Calculated properties

Q: What does RPBE give for Cu3 Pd13 S7(101̄1) (R3m)?
A: The specific surface energy is 0.7 J/m2.